When Sr4IrIn (C2/c, monoclinic) is calculated with DFT-r2SCAN, the number of electrons in occupied 5d states per Ir atom is 8.8, the normalized first moment of the occupied Ir 5d projected density of states about E_F is -1.94 eV, the number of electrons in occupied 5s states per In atom is 1.7, the normalized first moment of the occupied In 5s projected density of states about E_F is -5.14 eV, the number of electrons in occupied 5p states per In atom is 3.4 and the normalized first moment of the occupied In 5p projected density of states about E_F is -0.94 eV.